Crystal  Symmetry  Case  Theory  Remark  Result
the gas-phase reaction Hf(MeCp)2(CH3)2 + SiH3NHSiH3 → Hf(N(SiH3)2)(MeCp)(CH3)2 + MeCpH  -  second reactant: a molecular model of an imide bridge; surface modeled: silicon nitride; MeCpH: 1-methylcyclopentadiene  ωB97M-V//ωB97X-D3(BJ)  not checked against measurements  enthalpy of reaction at 298 K 64.2 kJ mol⁻¹; Gibbs free energy of the products relative to the reactants at 100 °C and 1 bar 52.4 kJ mol⁻¹; Gibbs free energy of the products relative to the reactants at 200 °C and 1 bar 49.6 kJ mol⁻¹; Gibbs free energy of the products relative to the reactants at 300 °C and 1 bar 46.9 kJ mol⁻¹; Gibbs free energy of the products relative to the reactants at 400 °C and 1 bar 44.3 kJ mol⁻¹
O-precovered Ir(111) (9.7 O per nm²) with adsorbed O<sub>3</sub>  -  lateral cell area: 1.03 nm²  rev-vdW-DF2  the layer rearranges into a higher form than its reference, and a lower one may exist; it may split as it lands; the search may have missed a lower arrangement of the layer  adsorbate net charge from Bader charge analysis -0.71 e; work function shift upon adsorption 0.31 eV; highest harmonic wavenumber of the adsorbate 778 cm-1
β-Ga<sub>2</sub>O<sub>3</sub>:Tl (C2/m) with [Tl] = 3.2×10²¹ cm⁻³ (8.33% of the Ga sites)  -  uncharged dopants in a regular array, each next to 6 oxygen atoms, r2SCAN lattice as before doping, mirror-only site symmetry, SOC ignored  DFT (r2SCAN)  not checked against measurements  number of itinerant carriers in the host bands per dopant 0.00
reaction MoO(PhEt)* → MoO* + PhEt* on Mo(111)  -  PhEt: ethylbenzene  rev-vdW-DF2  this method missed its lab check  reaction barrier measured from the adsorbed reactant 0.79 eV
gaseous Mo(NtBu)2(NH2)  -  name: amidobis(tert-butylimido)molybdenum  ωB97M-V//ωB97X-D3(BJ)  -  cation relaxation energy (E<sub>relaxed</sub> − E<sub>neutral</sub> geometry) -0.48 eV; energy of the relaxed anion relative to the anion at the neutral geometry -0.16 eV
gas-phase dissociative electron attachment e⁻ + GeEtCl2 → GeEtCl + Cl⁻  -  -  r2SCAN-D4//ωB97X-D3(BJ)  not checked against measurements  minimum energy thermochemically required for the reaction at 0 K -0.66 eV
Ti adlayer on γ-TiAl (110), Al termination  -  lateral cell area: 1.37 nm²  rev-vdW-DF2  not checked against measurements; lies above a mixture of thinner and denser layers in rev-vdW-DF2; the program warned about an electronic state  mean formation energy per adsorbate under Ti-rich conditions (μ_Ti of the bulk solid) at 7.3 nm⁻² 0.32 eV; mean formation energy per adsorbate under Ti-rich conditions (μ_Ti of the bulk solid) at 8.8 nm⁻² 0.29 eV
beta-silicon nitride  P6<sub>3</sub>/m  migration of the Br interstitial, path: the lowest for long-range travel along one line, charge +1  hybrid DFT (HSE06)  not checked against measurements  E<sub>m</sub> 0.43 eV; activation volume for migration (positive when the barrier increases with pressure) -1.5 Å3; strain derivative of the migration barrier for biaxial strain in the (001) plane (tensile positive) 44 meV/%; lower limit over orientations of the slope of hopping barrier versus tensile strain, uniaxial loading along [100] -114 meV/%; highest change in migration barrier per unit tensile strain over all orientations, uniaxial stress along [100] 122 meV/%
Heusler Ag<sub>2</sub>InLi  Fm-3m  -  PBEsol + Boltzmann transport  the same calculation in r2SCAN missed its lab check  electron mean free path λ at 295 K, from the ρλ product and the phonon-limited resistivity 13.6 nm; current-weighted average mean free path of electrons at 295 K 14.3 nm
aqueous cleavage of the Ge-Cl bond of Ge(OH)3-Cl by HF with H3O⁺  -  explicit solvation by 3 extra waters, 1 molar etchant in preassociated form, associative channel  r2SCAN-D4/SMD//B3LYP-D4  this method missed its lab check; the change with temperature is unreliable  decadic logarithm of the Eyring–Polanyi rate per bond in s⁻¹ at 80 °C with the pre-formed etchant complex at 1 mol dm⁻³ 4.9
reaction W((CH3)3CN)(N(CH3)2)* → W((CH3)3CN)* + N(CH3)2* on W(110)  -  -  rev-vdW-DF2  this method missed its lab check  reaction barrier measured from the adsorbed reactant 1.25 eV
the reaction Me-amd* + N2H4* → HMe-amd* + NH2NH* on Ru(0001)  -  HMe-amd: N,N'-dimethylacetamidine, Me-amd: N,N'-dimethylacetamidinate  RPBE//rev-vdW-DF2  not checked against measurements  Δ<sub>r</sub>E for separately adsorbed species -0.19 eV
4-layer stack of BN in Ab Bc Cb Bc stacking  -  anion positions in capital letters, lowest atomic plane first  rev-vdW-DF2  not checked against measurements  distance between neighboring atomic planes at the interface of layers 1 and 2 from the bottom 3.273 Å; distance between neighboring atomic planes at the interface of layers 2 and 3 from the bottom 3.276 Å; distance between neighboring atomic planes at the interface of layers 3 and 4 from the bottom 3.284 Å
β-gallium(III) oxide  C2/m  As-for-O substitution, 3-fold Ga-coordinated O site, mean distance 1.87 Å, total magnetic moment 1 μB for q = +2 and 0 μB for q = +1, metastable configuration for q = +2  DFT (r2SCAN)  one charge is never the lowest (negative U); the carrier changes its orbital on the way; the host also self-traps holes; from an extrapolated curve; such barriers missed their lab check, and real ones can be far lower  classical thermal barrier for hole capture from the 1D configuration-coordinate model, starting charge state +1 0.04 eV
isolated molybdenum atom on a free-standing hexagonal BN monolayer with a single boron vacancy  -  in its adsorbed configuration  r2SCAN+rVV10  -  net Bader charge of Mo 1.44 e; Hirshfeld spin population of Mo, N↑ − N↓ 2.57 μ_B; total magnetization 3 μ_B; shortest Mo-N distance 1.94 Å
aqueous Ga(OH)<sub>2</sub>(H<sub>2</sub>O)-PH<sub>2</sub> + OH⁻ reaction (Ga–P cleavage, GaP cluster model)  -  3 more waters included explicitly, 1 mol dm⁻³ etchant, proceeds by hydrolysis  PBE0-D3(BJ)/SMD//B3LYP-D4  this method missed its lab check; the change with temperature is unreliable; the metal has fewer neighbors than in many solids, so may react far more easily than its film; the metal may hold too few waters; ωB97M-V's barriers on metals are below measured ones  common logarithm of the transition-state theory (TST) rate per bond per second in 1 molar etchant at 80 °C -0.3